| formula | system | method | remark | result |
|---|---|---|---|---|
| vacant O site in amorphous Ga–Zn oxide (Ga:Zn = 1:1) | 162-atom sample no. 5 | DFT-HSE06 | a learned potential made the glass; not checked against measurements; a lower path may be missing | minimax barrier for long-range diffusion starting at the lowest-energy site, charge state +2 1.70 eV |
| H_i in amorphous InGaZnO4 generated with a cooling rate of 3 K/ps | mean over samples | HSE06 (relaxed in HSE06) | a learned potential made the glass; the activation energy is too high, to judge by measurements | minimax barrier for long-range diffusion starting at the lowest-energy site, charge state +1 1.32 eV |
| interstitial H in amorphous In-Ga oxide (In:Ga = 2:1) | 180-atom sample no. 4 | DFT-r2SCAN | a learned potential made the glass; the activation energy is too high, to judge by measurements | minimax barrier for long-range diffusion starting at the lowest-energy site, charge state +1 1.33 eV |
| oxygen vacancy in 3:1:1 amorphous In-Ga-Zn oxide (In:Ga:Zn cation ratio) | mean over samples | HISS | a learned potential made the glass; not checked against measurements | minimax barrier for long-range diffusion starting at the lowest-energy site, charge state +2 1.53 eV |
| hydrogen interstitial defect in a-In-Zn-O, In/Zn = 1/3 | 153-atom sample no. 1 | DFT-r2SCAN | a learned potential made the glass; the activation energy is too high, to judge by measurements | minimax barrier for long-range diffusion starting at the lowest-energy site, charge state +1 1.17 eV |
| interstitial H in amorphous In-Ga oxide (In:Ga = 1:5) | 180-atom sample no. 5 | HISS | a learned potential made the glass; the activation energy is too high, to judge by measurements | minimax barrier for long-range diffusion starting at the lowest-energy site, charge state +1 1.61 eV |
| H_i defect in amorphous In-Ga-Zn oxide, cation ratio In:Ga:Zn = 3:1:2 | 168-atom sample no. 5 | HISS | a learned potential made the glass; the activation energy is too high, to judge by measurements | minimax barrier for long-range diffusion starting at the lowest-energy site, charge state +1 1.33 eV |
| H_i defect in amorphous In-Ga-Zn oxide, cation ratio In:Ga:Zn = 2:2:1 | 168-atom sample no. 5 | DFT-HSE06 | a learned potential made the glass; the activation energy is too high, to judge by measurements | minimax barrier for long-range diffusion starting at the lowest-energy site, charge state +1 1.43 eV |
| an O vacancy in amorphous In-Ga-Zn oxide (In:Ga:Zn = 1:4:1) | 174-atom sample no. 3 | DD-PBE0 | a learned potential made the glass; not checked against measurements | minimax barrier for long-range diffusion starting at the lowest-energy site, charge state +2 1.49 eV |
| an O vacancy in amorphous In-Ga-Zn oxide (In:Ga:Zn = 2:3:1) | 174-atom sample no. 2 | DFT-HSE06 | a learned potential made the glass; not checked against measurements; corrected for the glass's own relaxation | minimax barrier for long-range diffusion starting at the lowest-energy site, charge state +2 1.88 eV |
| interstitial H in amorphous In-Ga-Zn oxide (In:Ga:Zn = 5:1:3) | 168-atom sample no. 4 | DD-PBE0 | a learned potential made the glass; the activation energy is too high, to judge by measurements | minimax barrier for long-range diffusion starting at the lowest-energy site, charge state +1 1.46 eV |
| H_i defect in amorphous In-Ga-Zn oxide, cation ratio In:Ga:Zn = 2:1:1 | 171-atom sample no. 8 | DD-PBE0 | a learned potential made the glass; the activation energy is too high, to judge by measurements | minimax barrier for long-range diffusion starting at the lowest-energy site, charge state +1 1.58 eV |